Relaxed structures from a DFT study of randomly placed Cu atoms on W sites in WC (P-6m2); 2.9 per 100 lattice sites, or 6% of the W sites

They can include metastable forms, forms that only their symmetry keeps from distorting, and reference structures, such as a clean host or a free molecule. Many lattices were held, and may come from another functional. Learned potentials proposed many of the starting structures, and made any amorphous part.

A periodic cell (102 C, 6 Cu and 96 W atoms), relaxed in PBEsol with the lattice free:
204
Lattice="8.7031 -0.0058 -8.4466 5.7968 10.0486 5.6325 7.2535 -7.5372 8.4424" pbc="T T T"
W 10.162 2.511 -5.687
W 8.704 -0.006 -5.639
C 8.785 1.644 -4.294
C 7.248 -0.841 -4.22
C 10.15 -0.847 -4.201
C 11.6 1.679 -4.23
C 10.153 4.173 -4.234
W 13.053 7.536 -2.869
W 10.127 -2.519 -2.814
Cu 13.018 -2.495 -2.798
W 5.802 0.009 -2.823
W 8.706 0.025 -2.827
W 11.615 -0.007 -2.82
Cu 7.26 2.532 -2.832
W 10.136 2.495 -2.832
W 13.052 2.508 -2.819
W 11.601 5.019 -2.82
C 8.709 -3.266 -1.353
C 11.567 -3.333 -1.415
C 4.354 -0.855 -1.407
C 7.251 -0.837 -1.426
C 10.148 -0.839 -1.43
C 13.054 -0.781 -1.376
C 5.736 1.639 -1.375
C 8.769 1.643 -1.376
C 11.598 1.677 -1.423
C 14.505 1.668 -1.421
C 10.15 4.182 -1.421
C 13.059 4.192 -1.387
C 7.25 4.278 -1.366
C 11.611 6.698 -1.432
C 14.497 6.687 -1.404
C 13.049 9.196 -1.44
C 14.587 -3.422 -1.337
W 13.038 -2.54 -0.054
W 7.247 2.511 -0.066
W 15.958 -7.52 -0.001
W 14.517 -5.072 0.012
Cu 11.595 -5.018 -0.017
W 7.249 -2.512 0.001
W 10.153 -2.484 -0.009
W 15.961 -2.519 0
W 2.904 0.01 0
W 5.796 -0.005 -0.004
W 8.701 0.007 -0.008
W 11.606 -0.001 -0.004
W 14.499 -0.017 -0.005
W 4.329 2.488 -0.012
W 10.153 2.506 -0.007
W 13.051 2.51 -0.003
W 15.953 2.504 0.004
W 5.801 5.023 -0.001
W 8.703 5.024 -0.002
W 11.604 5.021 -0.002
W 10.15 7.532 -0.003
W 13.053 7.529 -0.009
W 15.946 7.529 0.011
W 14.497 5.014 0.061
C 8.701 -3.357 1.382
C 14.496 -3.368 1.39
C 5.795 -3.345 1.44
C 11.608 -3.272 1.416
C 17.407 -3.286 1.429
C 13.055 -0.851 1.387
C 1.45 -0.837 1.4
C 4.352 -0.848 1.419
C 7.254 -0.836 1.405
C 10.149 -0.828 1.411
C 15.945 -0.84 1.416
C 2.974 1.629 1.442
C 5.813 1.681 1.385
C 8.691 1.679 1.388
C 11.606 1.669 1.409
C 14.502 1.667 1.416
C 17.408 1.663 1.408
C 12.971 4.133 1.37
C 16.021 4.141 1.384
C 4.349 4.185 1.412
C 7.249 4.173 1.394
C 10.151 4.186 1.42
C 17.33 6.647 1.396
C 8.703 6.697 1.412
C 11.607 6.694 1.415
C 14.492 6.762 1.367
C 10.148 9.201 1.413
C 13.121 -5.89 1.458
C 15.881 -5.891 1.464
W 11.59 -5.032 2.749
W 8.705 -5.03 2.81
W 7.252 -2.517 2.821
W 10.151 -2.511 2.805
W 13.046 -2.514 2.799
W 15.954 -2.511 2.81
W 2.908 0.003 2.816
W 5.809 0.006 2.811
W 8.703 0.004 2.809
W 11.601 0.001 2.81
W 14.501 -0.005 2.814
W 17.419 -0.014 2.81
W 4.362 2.515 2.807
W 7.254 2.516 2.802
W 10.15 2.51 2.813
W 13.047 2.522 2.816
W 15.964 2.512 2.816
W 18.875 2.489 2.818
W 5.809 5.042 2.817
W 8.702 5.019 2.816
W 11.616 5.009 2.818
Cu 14.481 4.973 2.815
W 7.235 7.513 2.818
W 10.153 7.53 2.819
W 13.072 7.528 2.816
W 8.706 10.038 2.815
W 14.502 -5.03 2.861
W 4.354 -2.513 2.884
W 17.39 5.026 2.879
C 10.152 -5.86 4.217
C 12.974 -5.904 4.154
C 5.863 -3.386 4.183
C 8.707 -3.358 4.245
C 11.6 -3.365 4.197
C 14.5 -3.281 4.203
C 7.251 -0.839 4.232
C 10.152 -0.838 4.218
C 13.041 -0.846 4.224
C 15.954 -0.841 4.218
C 4.354 -0.746 4.174
C 5.811 1.677 4.225
C 8.697 1.677 4.22
C 11.6 1.665 4.221
C 14.504 1.67 4.22
C 17.4 1.671 4.22
C 15.938 4.15 4.204
C 4.355 4.194 4.221
C 7.25 4.181 4.223
C 10.152 4.188 4.223
C 18.923 4.153 4.171
C 8.707 6.7 4.227
C 11.603 6.696 4.22
C 7.247 9.203 4.227
C 18.785 -0.88 4.256
C 20.306 1.737 4.28
C 12.977 4.143 4.272
C 5.874 6.653 4.272
W 5.815 -5.022 5.643
W 11.626 -5.044 5.611
W 7.236 -2.525 5.634
W 10.149 -2.509 5.627
W 13.068 -2.52 5.622
W 15.932 -2.522 5.623
W 5.779 -0.004 5.627
W 8.704 0.006 5.632
W 11.599 -0.004 5.639
W 14.497 -0.007 5.632
W 17.398 -0.01 5.624
W 7.25 2.513 5.633
W 10.145 2.507 5.636
W 13.043 2.505 5.638
W 15.937 2.52 5.626
W 18.853 2.533 5.627
W 5.803 5.024 5.642
W 8.706 5.023 5.644
W 11.6 5.022 5.64
W 14.515 5.017 5.577
W 7.26 7.527 5.641
W 10.147 7.536 5.649
W 8.717 -5.031 5.678
C 7.215 -5.895 6.992
C 10.233 -5.907 6.982
C 11.599 -3.356 7.022
C 8.696 -3.261 6.984
C 7.244 -0.84 7.029
C 13.037 -0.836 7.046
C 15.954 -0.84 7.033
C 8.702 1.678 7.036
C 14.497 1.67 7.033
C 17.396 1.672 7.029
C 10.152 4.186 7.041
C 13.052 4.19 7.028
C 10.158 -0.831 7.053
C 11.596 1.663 7.054
C 7.243 4.195 7.062
C 15.866 4.15 7.064
C 8.706 6.699 7.059
Cu 8.706 -5.02 8.448
W 10.122 -2.524 8.444
W 8.699 -0.001 8.447
W 14.504 -0.004 8.445
W 15.94 2.505 8.444
W 18.843 2.501 8.435
W 11.598 -0.007 8.5
W 10.157 2.511 8.454
W 13.046 2.513 8.451
W 8.699 5.019 8.479
W 11.609 5.025 8.46
C 10.089 -0.882 9.804
C 13.127 -0.886 9.81
C 11.605 1.743 9.82
C 14.497 1.668 9.857
C 10.147 4.186 9.888
C 13.069 4.181 9.878
W 10.154 -2.483 11.253
Cu 11.606 -0.006 11.26
W 13.034 2.499 11.27

A periodic cell (102 C, 6 Cu and 96 W atoms), relaxed in PBEsol with the lattice free:
204
Lattice="-5.7961 10.0473 -2.8133 -5.7982 0.0002 11.2584 10.1514 7.5415 5.6316" pbc="T T T"
C -4.332 9.302 -1.347
W -4.358 7.529 -0.056
W -1.451 2.517 -0.004
W -2.897 5.025 -0.006
W -1.448 7.535 -0.001
W -5.804 10.053 -0.003
W -1.444 12.572 0.002
W -2.899 10.056 0.059
C -4.423 9.155 1.344
C -0.002 1.68 1.404
C -1.446 4.191 1.407
C 1.447 4.192 1.407
C -2.912 6.703 1.392
C -0.005 6.694 1.411
C -7.251 9.217 1.416
C -1.383 9.171 1.389
C 1.459 9.224 1.428
C 0.001 11.722 1.414
C -2.895 11.807 1.367
C 1.449 14.24 1.404
W -1.445 2.517 2.815
W 1.451 2.529 2.816
W -2.894 5.027 2.815
W -0.001 5.028 2.827
W 2.898 5.029 2.818
W 1.447 7.534 2.822
W 4.355 7.516 2.813
W -4.347 7.562 2.805
W -1.449 7.551 2.818
W -5.779 10.034 2.809
Cu -2.881 10.029 2.804
W -0.016 10.035 2.823
W -4.319 12.55 2.816
W -1.461 12.555 2.817
W 1.453 12.563 2.823
W 4.348 12.586 2.821
W 2.908 15.06 2.82
W 2.905 10.051 2.876
C -2.904 1.671 4.217
C 0.006 1.68 4.221
C -4.279 4.143 4.199
C -1.44 4.199 4.24
C 1.436 4.195 4.24
C 4.355 4.189 4.222
C -2.902 6.699 4.217
C 0.001 6.686 4.241
C 2.897 6.705 4.219
C -5.793 6.766 4.182
C -7.249 9.219 4.207
C 1.392 9.181 4.189
C 4.443 9.161 4.163
C -5.792 11.722 4.219
C 0.006 11.725 4.23
C 5.794 11.726 4.22
C 2.911 11.795 4.184
C -1.437 14.241 4.225
C 1.446 14.236 4.241
C 2.9 16.753 4.201
C 5.737 6.667 4.269
C -4.407 9.167 4.264
C -1.373 9.173 4.272
C 7.249 9.286 4.273
C -2.895 11.802 4.27
C 4.293 14.198 4.268
W -4.347 2.523 5.627
W -1.456 2.509 5.629
Cu -5.773 5.003 5.611
W -2.919 5.005 5.633
W 2.903 5.02 5.633
W 5.798 5.028 5.629
W -7.231 7.542 5.628
W -4.375 7.53 5.625
W -1.444 7.539 5.632
W 7.256 7.538 5.577
W 1.451 7.56 5.636
W 4.353 7.554 5.624
W 0.024 10.038 5.636
Cu 2.918 10.034 5.634
W 5.792 10.046 5.628
W -8.696 10.051 5.632
W -5.796 10.051 5.625
W -2.896 10.052 5.57
W -4.341 12.586 5.628
W -1.444 12.571 5.632
W 1.474 12.554 5.639
W 4.327 12.551 5.643
W 0.006 15.077 5.634
W 2.894 15.072 5.632
W 0.002 5.023 5.694
C -2.897 1.667 7.037
C -1.518 4.147 6.991
C 1.52 4.144 6.991
C -2.9 6.705 7.049
C 2.901 6.703 7.038
C 5.805 6.704 7.02
C 0.008 6.775 7.001
C -7.25 9.218 7.046
C -4.337 9.224 7.016
C -1.463 9.219 7.026
C 7.252 9.213 7.022
C -10.144 9.284 6.992
C -5.792 11.728 7.036
C -2.899 11.715 7.023
C 0.003 11.723 7.041
C -1.443 14.247 7.042
C 1.448 14.241 7.032
C 4.363 14.233 7.04
C -4.277 4.149 7.077
C -5.801 6.788 7.089
C 1.394 9.168 7.09
C 4.422 9.172 7.066
C 5.794 11.735 7.051
C 2.915 11.819 7.106
W -4.341 2.515 8.443
W -1.451 2.531 8.443
W -5.795 5.024 8.385
W -2.879 5.011 8.443
W 2.891 5.019 8.448
W -7.255 7.536 8.442
W -1.428 7.532 8.449
W 4.354 7.537 8.442
W 7.25 7.54 8.432
W -4.349 7.551 8.442
W -0.011 10.042 8.447
W 2.894 10.045 8.389
W -11.569 10.055 8.449
W -5.793 10.056 8.445
W -2.897 10.051 8.435
W 5.803 10.051 8.442
W -7.249 12.557 8.447
W -4.343 12.56 8.441
W -1.444 12.56 8.446
W 2.903 15.088 8.447
Cu 0.016 5.006 8.46
W 1.429 7.524 8.457
W -8.715 10.043 8.458
W 1.447 12.57 8.451
W 4.354 12.576 8.498
W 0.007 15.08 8.459
C -7.241 4.189 9.827
C -4.356 4.198 9.835
C -5.795 6.7 9.835
C -1.458 9.215 9.844
C 4.34 9.22 9.837
C 2.831 11.674 9.795
C -4.353 14.243 9.85
C -5.805 1.68 9.855
C -2.895 1.674 9.852
C -1.518 4.149 9.891
C 1.519 4.155 9.873
C -8.626 6.657 9.88
C -2.898 6.697 9.852
C 2.894 6.712 9.868
C 5.803 6.705 9.852
C 0.012 6.797 9.919
C -7.253 9.219 9.859
C -4.344 9.218 9.858
C 1.462 9.207 9.855
C -8.69 11.719 9.862
C -5.795 11.726 9.854
C -2.898 11.724 9.852
C 0.001 11.728 9.856
C -1.441 14.24 9.87
C 1.452 14.244 9.877
C 0.008 16.749 9.872
W -5.796 5.026 11.245
W -0.003 5.028 11.204
W 2.903 10.079 11.249
W -4.349 2.517 11.258
W -2.909 5.022 11.258
W 2.905 5.031 11.264
W -4.344 7.539 11.263
W -1.453 7.547 11.264
W 4.357 7.543 11.263
W 7.252 7.541 11.257
W 1.454 7.552 11.317
W -5.79 10.052 11.267
W -2.898 10.054 11.271
W 0.001 10.056 11.261
W 1.461 12.546 11.258
W -4.349 12.561 11.263
W -1.452 12.564 11.265
W -2.894 15.084 11.265
W 0.01 15.075 11.314
C -0.068 6.648 12.611
C 2.98 6.662 12.642
C 1.46 9.287 12.62
C -1.511 14.205 12.625
C 1.544 14.19 12.614
C -1.439 4.193 12.656
C -2.902 6.704 12.671
C -1.456 9.221 12.695
C 4.349 9.217 12.669
C -2.9 11.715 12.687
C -0.005 11.73 12.664
C 2.848 11.689 12.716
W -0.002 5.049 14.062
Cu 1.484 7.519 14.069
W 4.346 7.534 14.083
W 2.878 10.047 14.071
W 0.025 10.05 14.074
W 1.457 12.58 14.069
Cu 0.032 15.051 14.078
C 2.996 6.653 15.538

A periodic cell (102 C, 6 Cu and 96 W atoms), relaxed in PBEsol with the lattice free:
204
Lattice="-7.2474 7.5328 5.6296 -10.1511 -7.5384 -2.8134 1.4467 -7.5366 11.2609" pbc="T T T"
C -10.157 -5.863 -1.409
C -7.255 -5.79 -1.371
W -10.177 -7.532 0.001
W -8.699 -5.023 0
W -5.809 -5.034 0
W -7.254 -2.511 -0.002
W -4.376 -2.526 0.01
W -11.612 -5.022 0.056
C -8.701 -8.367 1.383
C -10.097 -5.895 1.38
C -7.25 -5.873 1.397
C -8.693 -3.359 1.421
C -5.809 -3.361 1.416
C -2.984 -3.396 1.363
C -14.493 -3.349 1.424
C -11.606 -3.283 1.379
C -7.307 -0.873 1.364
C -4.363 -0.893 1.434
C -10.144 -0.833 1.419
C -1.43 -0.802 1.367
W -8.7 -10.042 2.806
W -10.136 -7.523 2.81
W -7.245 -7.539 2.806
Cu -11.596 -4.989 2.82
W -8.712 -5.041 2.813
W -5.808 -5.038 2.815
W -2.905 -5.01 2.816
W -13.017 -2.495 2.814
W -10.157 -2.519 2.816
W -7.251 -2.499 2.817
W -4.347 -2.535 2.813
Cu -1.424 -2.543 2.833
Cu -5.816 -0.053 2.821
Cu -14.488 -0.006 2.825
W -11.608 -0.01 2.816
W -8.682 -0.023 2.82
W -2.911 -0.027 2.766
W -7.226 2.5 2.82
W -4.37 2.521 2.814
C -2.989 1.611 4.123
C -10.155 -10.888 4.209
C -11.6 -8.384 4.195
C -8.696 -8.377 4.224
C -5.8 -8.376 4.222
C -7.249 -5.872 4.221
C -4.35 -5.871 4.227
C -14.493 -3.351 4.21
C -8.693 -3.361 4.21
C -5.799 -3.356 4.204
C -10.145 -0.837 4.214
C -11.599 1.672 4.213
C -8.69 1.667 4.199
C -7.248 4.18 4.234
C -13.126 -5.917 4.272
C -10.083 -5.909 4.259
C -2.95 -3.389 4.26
C -11.602 -3.282 4.257
C -16.028 -0.882 4.286
C -12.988 -0.879 4.257
C -7.308 -0.878 4.274
C -4.289 -0.875 4.257
C -1.456 -0.747 4.26
C -5.793 1.732 4.276
C -10.151 4.178 4.252
W -8.705 -10.048 5.628
W -5.804 -10.044 5.634
W -10.15 -7.543 5.625
W -7.246 -7.543 5.629
W -4.351 -7.54 5.64
W -14.518 -5.039 5.622
W -11.606 -5.035 5.573
W -8.701 -5.034 5.63
W -5.805 -5.038 5.632
W -2.907 -5.029 5.634
W -15.963 -2.531 5.626
W -13.053 -2.521 5.627
W -10.151 -2.523 5.625
W -7.249 -2.514 5.633
W -4.347 -2.518 5.622
W -1.442 -2.517 5.574
W -14.499 -0.01 5.578
W -11.601 -0.002 5.627
W -8.7 -0.013 5.632
W -5.801 -0.003 5.627
W -2.906 0.005 5.603
W -10.151 2.505 5.638
W -7.241 2.515 5.629
W -4.333 2.504 5.625
W -5.792 5.053 5.631
W -7.228 7.505 5.631
W -8.707 5.037 5.69
C -10.149 -10.89 7.041
C -7.259 -10.883 7.041
C -11.6 -8.374 7.04
C -8.702 -8.373 7.04
C -5.8 -8.373 7.045
C -13.043 -5.869 7.009
C -10.158 -5.861 7.026
C -7.252 -5.865 7.039
C -4.351 -5.866 7.037
C -14.494 -3.351 7.047
C -11.598 -3.361 7.023
C -2.893 -3.351 7.029
C -7.31 -0.876 7.002
C -4.29 -0.874 6.98
C -13.051 -0.839 7.025
C -10.153 -0.842 7.041
C -11.601 1.664 7.048
C -5.793 1.728 6.977
C -7.182 4.153 6.978
C -8.704 -13.404 7.06
C -2.894 -8.369 7.065
C -1.452 -5.869 7.075
C -8.699 -3.355 7.051
C -5.799 -3.351 7.056
C -8.693 1.674 7.066
W -7.24 -12.567 8.448
W -8.707 -10.056 8.45
W -11.595 -10.047 8.445
W -13.05 -7.538 8.448
W -10.155 -7.537 8.447
W -14.495 -5.033 8.438
W -11.599 -5.028 8.436
W -8.703 -5.025 8.445
W -5.804 -5.025 8.45
W -0.007 -5.019 8.444
W -13.048 -2.517 8.44
W -10.151 -2.517 8.444
W -7.254 -2.493 8.448
W -4.348 -2.489 8.439
W -1.448 -2.515 8.433
W -11.595 -0.004 8.445
W -8.684 -0.014 8.449
Cu -5.825 0.001 8.431
W -2.911 -0.025 8.432
W -7.215 2.525 8.44
W -10.175 -12.576 8.459
W -5.81 -10.047 8.453
W -7.253 -7.538 8.45
W -4.353 -7.54 8.469
W -1.451 -7.536 8.515
W -2.9 -5.019 8.45
C -7.263 -10.888 9.847
C -4.355 -10.895 9.844
C -2.975 -8.407 9.84
C -10.155 -5.86 9.842
C -7.251 -5.863 9.848
C -1.447 -5.778 9.818
C -14.5 -3.355 9.847
C -11.601 -3.355 9.85
C -5.801 -3.351 9.846
C -8.697 1.669 9.838
C -10.151 -10.893 9.862
C -11.609 -8.369 9.867
C -8.706 -8.378 9.856
C -5.8 -8.368 9.87
C -13.049 -5.868 9.871
C -4.35 -5.869 9.881
C -8.699 -3.356 9.856
C -2.904 -3.347 9.852
C -7.329 -0.88 9.903
C -4.277 -0.872 9.889
C -10.149 -0.837 9.857
C -5.801 1.745 9.884
C -7.182 4.147 9.882
W -5.802 -0.002 11.207
W -8.706 -10.053 11.269
W -11.605 -10.046 11.264
W -13.056 -7.533 11.313
W -10.151 -7.531 11.266
W -7.247 -7.539 11.265
W -4.322 -7.548 11.323
Cu -1.41 -7.537 11.28
W -14.499 -5.02 11.256
W -11.601 -5.021 11.26
W -8.698 -5.022 11.263
W -5.799 -5.026 11.266
W -2.889 -5.005 11.266
W -10.152 -2.514 11.267
W -7.256 -2.513 11.271
W -4.347 -2.505 11.263
W -8.701 -0.008 11.277
W -7.249 2.504 11.258
C -14.57 -8.41 12.615
C -11.539 -8.411 12.628
C -13.054 -5.773 12.62
C -4.338 -5.774 12.616
C -2.902 -3.333 12.649
C -5.8 1.663 12.635
C -10.149 -5.861 12.679
C -7.246 -5.865 12.678
C -1.454 -5.774 12.736
C -11.597 -3.349 12.676
C -8.7 -3.349 12.669
C -5.808 -3.345 12.688
C -7.252 -0.837 12.678
C -4.354 -0.826 12.666
W -11.622 -5.038 14.075
W -8.697 -5.033 14.081
W -10.154 -2.517 14.09
W -7.251 -2.52 14.098
W -4.359 -2.508 14.078
W -5.802 -0.002 14.072
C -7.18 -0.883 15.455
